First-principles data

When the (010) surface of MgAgN (Pnma) (3.6 Å film) is calculated with DFT (PBEsol), the nearest-neighbor distance averaged over all atoms is 2.111 Å, the extent of the slab's atomic coordinates along the surface normal is 2.691 Å and the shortest interatomic distance is 2.041 Å.

We ran r²SCAN+D3(BJ) on a free-standing 2D crystal of alpha-PtO2 (P-3m1) (4-layer-thick film) and found that its nearest-neighbor distance averaged over all atoms is 2.034 Å, its z_max − z_min of the atomic positions is 14.22 Å and its average layer-to-layer distance is 4.114 Å.